Relaxed structures from a DFT study of CH2C(CH)O adsorbed on Al/Ru-terminated RuAl(110)

They can include metastable forms and reference structures, such as a clean host or a free molecule. Learned potentials proposed many of the starting structures, and made any amorphous part.

A slab (Al32C3H3ORu32), relaxed in rev-vdW-DF2 with the first 32 atoms held:
71
Lattice="10.3674 0 0 -3.4558 9.7744 0 0 0 22.5" pbc="T T F"
Ru 0.864 1.222 6
Al 3.456 1.222 6
Ru 6.048 1.222 6
Al 8.639 1.222 6
Al 0 3.665 6
Ru 2.592 3.665 6
Al 5.184 3.665 6
Ru 7.776 3.665 6
Ru -0.864 6.109 6
Al 1.728 6.109 6
Ru 4.32 6.109 6
Al 6.912 6.109 6
Al -1.728 8.553 6
Ru 0.864 8.553 6
Al 3.456 8.553 6
Ru 6.048 8.553 6
Al 0 0 8.116
Ru 2.592 0 8.116
Al 5.184 0 8.116
Ru 7.776 0 8.116
Ru -0.864 2.444 8.116
Al 1.728 2.444 8.116
Ru 4.32 2.444 8.116
Al 6.912 2.444 8.116
Al -1.728 4.887 8.116
Ru 0.864 4.887 8.116
Al 3.456 4.887 8.116
Ru 6.048 4.887 8.116
Ru -2.592 7.331 8.116
Al 0 7.331 8.116
Ru 2.592 7.331 8.116
Al 5.184 7.331 8.116
Ru 0.864 1.215 10.206
Al 3.454 1.224 10.23
Ru 6.042 1.222 10.204
Al 8.631 1.222 10.202
Al 0 3.655 10.197
Ru 2.588 3.663 10.204
Al 5.179 3.675 10.21
Ru 7.769 3.684 10.245
Al 1.728 6.121 10.199
Ru 4.323 6.102 10.211
Al -1.736 8.548 10.201
Ru 0.867 8.565 10.194
Al 3.452 8.559 10.197
Ru 6.056 8.559 10.212
Ru -0.879 6.104 10.253
Al 6.907 6.11 10.27
Al 5.104 7.386 12.236
Al 5.136 0.024 12.35
Ru 7.729 0.032 12.296
Ru -0.805 2.375 12.284
Ru 4.354 2.464 12.298
Al 6.944 2.459 12.326
Al -1.589 4.782 12.344
Ru 0.951 4.835 12.267
Al 3.46 4.91 12.325
Al 0.025 7.307 12.303
Ru 2.561 7.364 12.293
Ru -0.883 9.703 12.298
Al 6.893 9.732 12.34
Al 1.79 2.379 12.358
Ru 7.719 7.338 12.436
Ru 5.972 4.893 12.506
C 6.32 6.627 13.821
O -1.925 5.617 13.963
C 7.09 5.48 14.236
H 5.582 7.046 14.525
C 6.511 4.267 14.665
H 7.18 3.441 14.923
H 5.556 4.285 15.192

A slab (Al32C3H3ORu32), relaxed in rev-vdW-DF2 with the first 32 atoms held:
71
Lattice="10.3674 0 0 -3.4558 9.7744 0 0 0 22.5" pbc="T T F"
Ru 0.864 1.222 6
Al 3.456 1.222 6
Ru 6.048 1.222 6
Al 8.639 1.222 6
Al 0 3.665 6
Ru 2.592 3.665 6
Al 5.184 3.665 6
Ru 7.776 3.665 6
Ru -0.864 6.109 6
Al 1.728 6.109 6
Ru 4.32 6.109 6
Al 6.912 6.109 6
Al -1.728 8.553 6
Ru 0.864 8.553 6
Al 3.456 8.553 6
Ru 6.048 8.553 6
Al 0 0 8.116
Ru 2.592 0 8.116
Al 5.184 0 8.116
Ru 7.776 0 8.116
Ru -0.864 2.444 8.116
Al 1.728 2.444 8.116
Ru 4.32 2.444 8.116
Al 6.912 2.444 8.116
Al -1.728 4.887 8.116
Ru 0.864 4.887 8.116
Al 3.456 4.887 8.116
Ru 6.048 4.887 8.116
Ru -2.592 7.331 8.116
Al 0 7.331 8.116
Ru 2.592 7.331 8.116
Al 5.184 7.331 8.116
Ru 0.861 1.22 10.206
Al 3.46 1.222 10.206
Ru 6.071 1.212 10.241
Al 0.001 3.656 10.213
Ru 2.59 3.674 10.201
Al 5.181 3.656 10.195
Ru -0.845 6.111 10.194
Al 1.743 6.12 10.234
Ru 4.342 6.102 10.213
Al 6.931 6.121 10.213
Al -1.729 8.545 10.198
Al 3.438 8.519 10.154
Ru 0.857 8.559 10.213
Ru 6.034 8.565 10.214
Al 8.65 1.236 10.258
Ru 7.77 3.646 10.27
Al 0.025 0.002 12.293
Al 5.143 0.052 12.347
Al 1.741 2.417 12.322
Ru 4.252 2.505 12.274
Ru 0.846 4.866 12.297
Ru 5.981 4.919 12.275
Al 8.621 4.923 12.288
Al 3.393 4.96 12.347
Al 0.06 7.307 12.344
Al 5.239 7.333 12.341
Ru -2.55 7.352 12.304
Ru 2.658 7.443 12.315
Ru -0.869 9.746 12.289
Al 6.8 2.452 12.391
Ru 4.315 9.735 12.377
Ru -0.759 2.458 12.519
C 8.783 0.927 13.87
O 7.129 2.702 14.169
C 8.395 2.262 14.331
H 9.444 0.385 14.57
C -0.935 3.145 14.717
H -1.206 4.159 15.018
H -0.027 2.743 15.17

A slab (Al32C3H3ORu32), relaxed in rev-vdW-DF2 with the first 32 atoms held:
71
Lattice="10.3674 0 0 -3.4558 9.7744 0 0 0 22.5" pbc="T T F"
Ru 0.864 1.222 6
Al 3.456 1.222 6
Ru 6.048 1.222 6
Al 8.639 1.222 6
Al 0 3.665 6
Ru 2.592 3.665 6
Al 5.184 3.665 6
Ru 7.776 3.665 6
Ru -0.864 6.109 6
Al 1.728 6.109 6
Ru 4.32 6.109 6
Al 6.912 6.109 6
Al -1.728 8.553 6
Ru 0.864 8.553 6
Al 3.456 8.553 6
Ru 6.048 8.553 6
Al 0 0 8.116
Ru 2.592 0 8.116
Al 5.184 0 8.116
Ru 7.776 0 8.116
Ru -0.864 2.444 8.116
Al 1.728 2.444 8.116
Ru 4.32 2.444 8.116
Al 6.912 2.444 8.116
Al -1.728 4.887 8.116
Ru 0.864 4.887 8.116
Al 3.456 4.887 8.116
Ru 6.048 4.887 8.116
Ru -2.592 7.331 8.116
Al 0 7.331 8.116
Ru 2.592 7.331 8.116
Al 5.184 7.331 8.116
Al 3.458 1.217 10.235
Ru 6.053 1.222 10.198
Al 8.634 1.241 10.217
Al -0.012 3.665 10.217
Ru 2.594 3.663 10.206
Al 5.189 3.668 10.229
Ru 7.776 3.668 10.21
Ru -0.873 6.114 10.208
Al 1.729 6.109 10.205
Ru 4.319 6.105 10.203
Al 6.916 6.114 10.229
Al 3.444 8.543 10.205
Ru 6.034 8.541 10.19
Al -1.728 8.554 10.221
Ru 0.851 8.56 10.209
Ru 0.871 1.217 10.258
Ru 7.708 0.009 12.292
Al 10.192 0.007 12.251
Ru 4.365 2.424 12.308
Ru -0.862 2.474 12.328
Al 1.772 2.485 12.324
Al 6.942 2.485 12.331
Ru 0.854 4.897 12.279
Al 3.47 4.859 12.346
Ru 6.053 4.917 12.311
Al 8.619 4.94 12.316
Al 0.044 7.29 12.289
Ru 2.614 7.304 12.3
Al 5.17 7.328 12.323
Al 1.772 9.741 12.323
Ru -2.583 7.437 12.361
Ru -0.703 9.727 12.489
C -2.37 9.126 13.76
O 0.866 1.865 13.869
C 1.541 0.682 14.128
H -2.184 8.353 14.531
C 2.898 0.766 14.569
H 3.301 1.759 14.803
H -0.137 9.719 15.152
